With r2SCAN+rVV10, we obtain for the reaction P=O + H2O → P(OH)-OH of one molecule with one P=O bond in BPSG with an atomic ratio B:P:Si = 3:2:14 (modeled as Si28B6P4O75) (at one 1.46 Å bond picked for a low product, with the attacked P bonded to 4 O, and the double bond's O to 1 P, with the molecule beside it, before it reacts) (remark: the glass is a bond-switching model; other bonds change too) a distance from the attacked P to the double bond's O of 1.47 Å, a distance from the attacked P to the molecule's O of 3.62 Å, a distance from the molecule's O to the transferred H of 1.02 Å and a distance from the double bond's O to the transferred H of 1.55 Å.
With r2SCAN+rVV10, we obtain for the reaction P=O + H2O → P(OH)-OH of one molecule with one P=O bond in PSG with a cation fraction P/(P + Si) of 1/9 (model Si32P4O74) (at one 1.45 Å bond picked for a low transition state, with the attacked P bonded to 4 O, and the double bond's O to 1 P, with the molecule beside it, before it reacts) (remark: the glass is a bond-switching model) a distance from the attacked P to the double bond's O of 1.46 Å, a distance from the attacked P to the molecule's O of 3.24 Å, a distance from the molecule's O to the transferred H of 0.98 Å and a distance from the double bond's O to the transferred H of 1.75 Å.